First-principles data

r2SCAN predicts that WMo<sub>3</sub>Ge<sub>8</sub> (Immm) has a Mo–neighbour distance averaged over the 10 closest atoms of 2.710 Å.